Computed values

## Li6InSn (P-6m2, no. 187), in the Mg6InSn lattice
r2SCAN results
resistivity at 300 K: 57.5 μΩ cm

## Ru2PtNi (Cmmm), +2.4% biaxial strain in the (100) plane
PBEsol results
resistivity at 300 K: 15.5 μΩ cm

## SrZn2AlSi (Imm2, no. 44)
PBEsol results
resistivity at 300 K: 13.2 μΩ cm

## LaPd5P (P4/mmm, no. 123)
PBEsol results
resistivity at 300 K: 32.9 μΩ cm

## ScLaSi2 (Amm2, no. 38)
r2SCAN results
resistivity at 300 K: 54.4 μΩ cm

## La2Ag3NiAl2 (P3m1), on the lattice of La2Pd3NiAl2
r2SCAN results
resistivity at 300 K: 43.1 μΩ cm

## Ti2PdN (P6_3/mmc, no. 194)
r2SCAN results
resistivity at 300 K: 35.2 μΩ cm

## LiBa2NbO6 (Fm-3m, no. 225)
r2SCAN results
remark: doubtful: a missing or small moment may come from starting with too little spin, or none
resistivity at 300 K: 195.5 μΩ cm

## Zr2CO (R-3m), at 4 GPa
r2SCAN results
resistivity at 300 K: 16.0 μΩ cm

## Ta2GaC (R3m, no. 160)
PBEsol results
resistivity at 300 K: 15.8 μΩ cm

## MoAl5 (R-3c, no. 167)
r2SCAN results
resistivity at 300 K: 20.5 μΩ cm

## W2Mo (Fmmm)
r2SCAN results
resistivity at 300 K: 5.6 μΩ cm

## SrGa2H2 (P-3m1)
PBEsol results
remark: doubtful
resistivity at 300 K: 31.8 μΩ cm

## La2Al3Ga (Pmm2), on the lattice of La2Al3Si
PBEsol results
resistivity at 300 K: 44.4 μΩ cm

## WC-type niobium(III) nitride
PBEsol results
remark: doubtful
resistivity at 300 K: 30.6 μΩ cm
lab value: NbN (cubic, Fm-3m): resistivity 58 μΩ cm

## SrPtZn (P-6m2, no. 187)
PBEsol results
resistivity at 300 K: 11.5 μΩ cm

## LaRh2Zn4 (I4/mmm, no. 139), in the LaRh2Cu4 lattice
r2SCAN results
resistivity at 300 K: 25.3 μΩ cm

## MgPdZn2 (P4/mmm, no. 123)
r2SCAN results
resistivity at 300 K: 6.7 μΩ cm

## RuCu2 (P-3m1, no. 164)
r2SCAN results
resistivity at 300 K: 13.9 μΩ cm

## Nb3Rh (Fm-3m)
r2SCAN results
resistivity at 300 K: 21.8 μΩ cm

## Lu3TeS2 (P-3m1, no. 164)
PBEsol results
resistivity at 300 K: 47.0 μΩ cm

## ordered W0.5Mo0.5Si2 (P4/mmm, no. 123)
PBEsol results
resistivity at 300 K: 13.6 μΩ cm

## W4Mo3 (R-3m, no. 166)
r2SCAN results
resistivity at 300 K: 5.9 μΩ cm

## MgLaCd2 (Fm-3m, no. 225)
r2SCAN results
resistivity at 300 K: 16.8 μΩ cm